{"compound": "amorphous 4:2:3 indium-gallium-zinc oxide", "system": "Ga atom (bonded to 4 O at 1.82 to 1.88 Å), defect-free, quenched sample 3", "method": "r²SCAN", "remark": "such values missed their lab check; a learned potential made the glass", "C_Q(⁷¹Ga) [MHz]": 14.3, "asymmetry η_Q of the quadrupole coupling tensor": 0.20}
{"compound": "WSe2 (2H, freestanding monolayer, 2% biaxial compression) with Nb in place of one W atom", "method": "dielectric-dependent range-separated hybrid r²SCAN", "remark": "depends on the cell's size; such values missed their lab check", "charge-state transition level (-1/0) referenced to the VBM [eV]": 0.81, "charge-state transition level (-1/0) under the CBM [eV]": 1.85, "(0/-1) transition level referenced to vacuum [eV]": -4.88}
{"compound": "dissociative electron attachment to gas-phase PtOBr yielding O⁻ and PtBr", "method": "B2GP-PLYP-D3(BJ)//ωB97X-D3(BJ)", "remark": "not checked against measurements; a ground state's spin is unsure", "thermochemical threshold at 0 K [eV]": 2.45}
{"compound": "electron-induced ion-pair dissociation of gaseous FeCl(CO) into CO⁺ and FeCl⁻", "method": "ωB97M-V//ωB97X-D3(BJ)", "remark": "not checked against measurements", "thermochemical threshold at 0 K [eV]": 14.01}
{"compound": "MnP-type nickel monosilicide", "system": "In_Si", "method": "RPBE", "remark": "not checked against measurements", "algebraically smallest eigenvalue of P_ij, the elastic dipole tensor (positive if the crystal expands) [eV]": 8.6, "intermediate eigenvalue of the elastic dipole tensor (positive for lattice expansion) [eV]": 9.4, "maximum eigenvalue of the elastic dipole tensor P_ij (positive = expansive) [eV]": 11.4}
{"compound": "tetragonal (P42/nmc) Hf0.5Zr0.5O2 with Ba on 6.25% of the cation sites and compensating vacancies on 3.12% of the O sites", "system": "clamped to the polar phase's (111) plane at +2% biaxial strain, in its own lowest orientation, one quasi-random Hf15Zr15Ba2O62 cell", "method": "r²SCAN", "remark": "not checked against measurements; the tetragonal cell is distorted, and is tetragonal only on average", "mean optical dielectric constant": 4.76}
{"compound": "amorphous InGaZnO4 of low density (4.75 g/cm³)", "system": "In atom (with a share of the trapped electrons; neighbours O at 2.06, 2.13 and 2.22 Å; nearest metal Zn at 2.92 Å; 5.11 Å from the defect) at interstitial H (charge -1; as a hydroxyl; nearest metals Zn at 2.3 Å, In at 2.6 Å, In at 2.7 Å, In at 2.8 Å and Ga at 2.9 Å)", "method": "r²SCAN ΔSCF", "remark": "not checked against measurements; a learned potential made the glass; metals trap two of the electrons, and in HSE06 such forms are almost never as stable as charge +1; includes a lasting rearrangement of the glass; without the cell's charged background, about 0.2 eV higher per unit of positive charge", "In 3d chemical shift in binding energy, referenced to the average of all In sites in the defect-free film [eV]": -0.49}
{"compound": "alpha-quartz silicon dioxide", "system": "V_O-Mg_Si complex, charge -1, spin 1/2, about C1 symmetry, nucleus: O with 2 Si at 1.61 Å, 1.61 Å from the atom with the most spin", "method": "HSE06", "smallest-magnitude principal value of the ¹⁷O hyperfine tensor [MHz]": -71.4, "¹⁷O HFC principal value A_ii (second largest in magnitude) [MHz]": -72.2, "largest-magnitude principal value of the ¹⁷O hyperfine tensor [MHz]": -96.0, "core correction A_1c to the ¹⁷O Fermi-contact hyperfine coupling [MHz]": 4.83}
{"compound": "tetragonal (P42/nmc) ZrO2 with Cr on 18.8% of the cation sites and compensating vacancies on 4.69% of the O sites", "system": "stress-free, one quasi-random Zr26Cr6O61 cell", "method": "r²SCAN+rVV10", "remark": "the tetragonal cell is distorted, and is tetragonal only on average", "V per cation [Å³]": 32.64, "total spin magnetic moment per cell, from a ferromagnetic starting configuration [Bohr magnetons]": 18}
{"compound": "β-silicon nitride", "system": "Mn_Si, in its lowest form at each charge", "method": "r²SCAN", "remark": "not checked against measurements", "relaxation volume in charge state 0 [Å³]": 4.4}
{"compound": "Al2O3 (aluminum oxide)", "system": "recoiling O atom, corundum structure, bonded to 4 Al, 190-atom cell at 0 K, kicked along [1 -0.64 -0.36 -0.5], 54° from pointing at a bonded neighbour, on a line that passes 0.7 Å from the O atom 2.6 Å ahead", "method": "r²SCAN molecular dynamics", "remark": "this method missed its lab check in oxides; from the kinematics of one head-on collision with a free atom", "minimum incident H ion energy to transfer the threshold displacement energy (any surviving defect) [eV]": 139, "minimum incident He ion energy to transfer the threshold displacement energy (any surviving defect) [eV]": 48.6, "minimum incident B ion energy to transfer the threshold displacement energy (any surviving defect) [eV]": 32.3, "minimum incident F ion energy to transfer the threshold displacement energy (any surviving defect) [eV]": 31.3, "minimum incident Ar ion energy to transfer the threshold displacement energy (any surviving defect) [eV]": 38.1, "minimum incident As ion energy to transfer the threshold displacement energy (any surviving defect) [eV]": 53.6}
{"compound": "Ru2Si", "space_group": "Pnma, No. 62", "method": "PBEsol on rescaled r²SCAN geometries", "remark": "not checked against measurements", "bulk ballistic conductance per unit area along [010] at 300 K [×10¹⁵ S/m²]": 0.751}
{"compound": "F on O's site in amorphous In-Ga oxide (In:Ga = 1:1)", "system": "at an O site originally bonded to Ga at 1.84 Å, In at 2.02 Å, In at 2.21 Å, Fermi level at the conduction band minimum, against ½F2 and ½O2", "method": "HSE06", "remark": "a learned potential made the glass; not checked against measurements; one site in one model", "E_form, charge state +1 [eV]": -0.90}
{"compound": "gas-phase dissociative electron attachment e⁻ + CuH(vtms) → Cu(vtms) + H⁻", "system": "vtms: vinyltrimethylsilane", "method": "PBE0-D3(BJ)//ωB97X-D3(BJ)", "remark": "not checked against measurements", "thermochemical threshold at 0 K [eV]": 2.82}
{"compound": "CH2C(CH2)NH* → CH2C(CH2)N* + H* on Cu(111)", "method": "rev-vdW-DF2", "remark": "this method missed its lab check", "reaction barrier measured from the adsorbed reactant [eV]": 1.65}
{"compound": "Ru", "space_group": "Fm-3m", "system": "Li on Ru's site at the coherent twin boundary on (111)", "method": "RPBE on r²SCAN geometries", "remark": "not checked against measurements; the reference site may not be converged", "ΔE_seg (site adjacent to the fault plane, nearest position, negative = segregation favored) [eV]": 0.012, "minimum segregation energy among sites near the fault, negative if attractive [eV]": -0.117}
{"compound": "wurtzite AlN", "space_group": "P63mc", "system": "interstitial Mn, charge +1, no free-carrier scattering, 1e20 defects/cm³, averaged over directions", "method": "r²SCAN + T-matrix and Boltzmann transport", "remark": "this method missed its lab check on dopants that give free carriers; the defect's scattering is probably a little low", "lattice thermal conductivity (LTC) at T = 200 K [W/(m·K)]": 275, "lattice thermal conductivity (LTC) at T = 400 K [W/(m·K)]": 139, "lattice thermal conductivity (LTC) at T = 600 K [W/(m·K)]": 95.6}
{"compound": "gaseous Mo(PF3)3⁻", "system": "doublet, anion of: tris(trifluorophosphine)molybdenum", "method": "ωB97X-D3(BJ)", "net Hirshfeld charge on the Mo atom [e]": 0.00, "least positive Hirshfeld charge on one trifluorophosphine ligand [e]": -0.35, "most positive Hirshfeld charge on one trifluorophosphine ligand [e]": -0.32, "Hirshfeld N_α − N_β for the Mo atom": 0.72, "lowest Hirshfeld spin population on one trifluorophosphine ligand": 0.05, "highest Hirshfeld spin population on one trifluorophosphine ligand": 0.18}
{"compound": "Al0.83Sc0.17N (wurtzite), O content 12.5% of anion sites, compensating cation vacancies 4.17% of cation sites", "system": "stress-free, one quasi-random Al38Sc8N42O6 cell", "method": "r²SCAN", "clamped static relative permittivity perpendicular to the c axis": 8.25, "ε_∥(0) for E ∥ c at fixed strain": 12.72}
{"compound": "Al3Sc", "space_group": "Pm-3m", "system": "Ni on Sc's site at the superlattice intrinsic stacking fault on (111), with a shift of 1/3[-1-12]", "method": "PBEsol on r²SCAN geometries", "remark": "not checked against measurements; the reference site may not be converged; a lower structure may be missing", "ΔE_seg (site adjacent to the fault plane, nearest position, negative = segregation favored) [eV]": -0.428}
{"compound": "h-boron nitride", "space_group": "P63/mmc, No. 194", "system": "Na_i", "method": "HSE06", "remark": "a lower state may be missing; the host's gap may be too narrow; this method missed its lab check", "charge-state transition level (0/+1) referenced to the VBM [eV]": 5.26, "charge-state transition level (0/+1) under the CBM [eV]": 0.25}
{"compound": "rutile titania", "system": "Na_Ti", "method": "DD-RSH-CAM", "remark": "a further charge may be stable", "maximum stable charge state, q_max [e]": 1, "lowest stable charge state [e]": -3}
{"compound": "amorphous In-Ga-Zn oxide (In:Ga:Zn = 2:3:1)", "system": "O atom (neighbours Ga at 1.84 Å (which has 3 O), Ga at 1.87 Å (5 O), In at 2.10 Å (6 O); 3.12 Å from the defect) at an O vacancy (charge +1; the missing O was bonded to 1 In and 2 Ga; nearest metals Ga at 1.8 Å, Ga at 2.0 Å, In at 2.3 Å, Ga at 3.4 Å and Zn at 3.6 Å)", "method": "HSE06 on r²SCAN geometries", "remark": "a learned potential made the glass; this form is never the stable one in HSE06", "s-orbital spin population in the atom's PAW sphere [electrons]": 0.006, "p-projected spin density integrated over the atomic PAW sphere [electrons]": 0.038}
{"compound": "Mn/1H-WS2 free-standing monolayer with two adjacent top-face S monovacancies (one Mn atom)", "system": "where it lands from above, in a periodic sheet of 79 atoms", "method": "HSE06+rVV10 on r²SCAN+rVV10 geometries", "HOMO energy relative to the vacuum level on the atom's side [eV]": -5.72, "E_LUMO − E_vac (atom side) [eV]": -4.18}
{"compound": "CH3NCH2CHN(CH2)CH3 adsorbed on Co/Si-terminated CoSi(100)", "method": "r²SCAN+rVV10//rev-vdW-DF2", "remark": "the same calculation in rev-vdW-DF2 missed its lab check; the slab's lower magnetic state isn't used", "E_f [CH4(g)/NH3(g)/H2(g) reference] [eV]": 4.67}
{"compound": "amorphous In-Ga-Zn oxide (In:Ga:Zn = 1:3:2)", "system": "O atom (neighbours Zn at 1.86 Å (which has 2 O), Ga at 1.87 Å (5 O), Zn at 1.97 Å (4 O); 1.79 Å from the defect) at an O vacancy holding one H (charge 0; as H on metal; the missing O was bonded to 2 Ga and 1 Zn; nearest metals Zn at 1.4 Å, Ga at 1.9 Å, Ga at 2.3 Å, Zn at 3.1 Å and Zn at 3.7 Å)", "method": "r²SCAN", "remark": "a learned potential made the glass; this form is never the stable one in HSE06", "s-orbital spin population in the atom's PAW sphere [electrons]": 0.004, "p-projected spin density integrated over the atomic PAW sphere [electrons]": 0.070}
{"compound": "SiMe3Cl adsorbed on bare bixbyite Y2O3(111)", "system": "coverage 0.52 per nm², intact", "method": "RPBE-D3//r²SCAN+rVV10", "remark": "not checked against measurements; at best metastable, as a reacted form is lower in r2SCAN+rVV10", "adsorption energy, defined as E(adsorbate/surface) − E(surface) − E(free adsorbate) [eV]": -0.92}
{"compound": "Hf0.5Zr0.5O2 (polar orthorhombic, Pca2_1) co-doped with Gd on 6.25% and Sc on 6.25% of cation sites, with charge-compensating vacancies on 3.12% of the O sublattice", "system": "stress-free, one quasi-random Hf14Zr14Gd2Sc2O62 cell, single domain, axis 1 the long one and 3 along the polarization as counted from fluorite", "method": "HSE06", "remark": "not checked against measurements; the polar phase is strongly distorted; functionals disagree widely", "piezoelectric coefficient d33 [pm/V]": 0.1, "effective piezoelectric coefficient d33,f of a clamped film along c [pm/V]": -0.13}
{"compound": "diamond-cubic Ge", "space_group": "Fd-3m", "system": "vacancy of Ge next to interstitial F, at the measured lattice, charge -2, spin 1/2, about C1 symmetry, nucleus: Ge with 3 Ge at 2.47 to 2.54 Å and 1 F at 2.75 Å, 3.24 Å from the atom with the most spin", "method": "HSE06", "remark": "probably depends on the cell's size; sensitive to the k-mesh; the isotropic part lacks core polarization", "isotropic component of the germanium-73 hyperfine tensor [MHz]": -187, "anisotropic ⁷³Ge hyperfine coupling constant b (A∥ = a + 2b) [MHz]": -5.20}
{"compound": "Si adatom on the Si-terminated (021) surface of C49 TiSi2", "system": "ideal cut", "method": "r²SCAN", "remark": "this method missed its lab check on pure metals' adatoms; a lower path may exist; another, rearranged cut of this plane is lower; this ideal face wouldn't be stable in equilibrium", "E_m (⊥ [100]) [eV]": 1.12}
{"compound": "reaction NiCp(NO)(g) + 2 SiH3N(CH3)2(g) → NiSi2(s) + CpH(g) + 2 CH3NCH2(g) + H2(g) + NH3(g) + H2O(g)", "method": "ωB97M-V with measured sublimation enthalpies and rev-vdW-DF2's formation energy of the solid", "remark": "this method missed its lab check", "298 K reaction enthalpy [eV]": -3.09}
{"compound": "gas-phase ion-pair formation e⁻ + Ir(hfac)(CO)2 → Ir(hfac)(CO)⁻ + CO⁺ + e⁻", "system": "hfac: hexafluoroacetylacetonato", "method": "B2GP-PLYP-D3(BJ)//ωB97X-D3(BJ)", "remark": "not checked against measurements", "thermochemical threshold at 0 K [eV]": 14.58}